DFT results

yavapaiite-type BaHf(PO₄)₂ / r2SCAN meta-GGA / net magnetization 0.00 μB/atom
hexagonal ScCuIn [P-62m] / r2SCAN meta-GGA / net magnetization 0.00 μB/atom
triclinic Cu₂Mg₃Co₅O₁₀ [P-1] / r2SCAN+U / net magnetization 0.65 μB/atom
Sr2CuPtO5 [Cmmm] / r2SCAN meta-GGA (remark: the magnetic order is undecided) / net magnetization 0.04 μB/atom
perovskite GdTiO₃ / r2SCAN meta-GGA / net magnetization 1.20 μB/atom [experiment: saturation moment per atom = 1.16 μB (at high field, magnetization)]
marcasite-type RuP2 [Pnnm] / r2SCAN+rVV10 / net magnetization 0.00 μB/atom
cubic RbNpO₃ [Pm-3m] / r2SCAN meta-GGA / net magnetization 0.00 μB/atom
orthorhombic BaFe₂PdO₅ [Pmma] / r2SCAN+U / net magnetization 0.00 μB/atom
ScTaC2 [I41/amd] / DFT (PBE) / net magnetization 0.00 μB/atom
orthorhombic Li₂NiAlO₄ [Imma] / r2SCAN+U / net magnetization 0.19 μB/atom
LiRh(CO3)2 [R-3] / r2SCAN meta-GGA / net magnetization 0.00 μB/atom
monoclinic Ge₅F₁₂ [P2₁/c] / r2SCAN+rVV10 / net magnetization 0.00 μB/atom